Formula & Space group & Method & Electron effective mass m* [m0] \\
\hline
stannite InZn2CuS4 & - & r2SCAN, without spin-orbit coupling, over all directions & 0.18 \\
barium tin oxide (BaSn3O4) & P-62c & HSE06 with spin-orbit coupling where it matters, over all directions & 0.61 \\
barium hafnium oxide (Ba2HfO4) & I4/mmm & r2SCAN & 0.56 \\
lead magnesium oxide (Pb3Mg2O8) & P63mc & HSE06 with spin-orbit coupling where it matters, over all directions & 0.27 \\
β-CdP2 & - & r2SCAN, without spin-orbit coupling, over all directions & 0.63 \\
cubic perovskite SnSrO3 & - & r2SCAN+rVV10 & 0.24 \\
GaZn2PN4 & I-4 & HSE06 with spin-orbit coupling where it matters, over all directions & 0.32 \\
titanium tin oxide (Ti3SnO8) & P2 & HSE06 with spin-orbit coupling where it matters, over all directions & 1.43 \\
calcite-type ScBO3 & R-3c & HSE06 with spin-orbit coupling where it matters, over all directions & 1.48 \\
orthorhombic ZrCaO3 & - & HSE06 with spin-orbit coupling where it matters, over all directions & 0.91 \\
rubidium copper vanadium sulfide (RbCu2VS4) & Ama2 & r2SCAN, without spin-orbit coupling, over all directions & 4.81 \\
barium lanthanum oxide (BaLa2O4) & Pnma & HSE06 with spin-orbit coupling where it matters, over all directions & 0.82 \\
Sr2ScRuO6 & C2/m & r2SCAN+rVV10 & 0.77 \\
Sr2NiMoO6 & I4/m & r2SCAN+U+rVV10, without spin-orbit coupling, over all directions & 3.01 \\
ordered Mg0.8Hg0.2S & R3m & r2SCAN & 0.29 \\
Li2CdSnS4 & Pmn21 & r2SCAN+rVV10, without spin-orbit coupling, over all directions & 0.30 \\
Ho4O4S3 & Amm2 & r2SCAN+rVV10 & 0.38 \\
CdAg2SiO4 & I-4 & HSE06 with spin-orbit coupling where it matters, over all directions & 0.35 \\
NdFeO3 & Pnma & r2SCAN+U, without spin-orbit coupling, over all directions & 5.07 \\
Ruddlesden-Popper TiSr2O4 & - & HSE06 with spin-orbit coupling where it matters, over all directions & 0.63 \\
PtSr8Si2O14 & C2 & HSE06 with spin-orbit coupling where it matters, over all directions & 3.11 \\
barium lead oxide (BaPbO2) & C2/c & r2SCAN, over all directions & 0.61 \\
KNd2CuS4 & Cmcm & r2SCAN+rVV10, without spin-orbit coupling, over all directions & 0.64 \\
spinel Ga2ZnO4 & Fd-3m & r2SCAN+rVV10 & 0.27 \\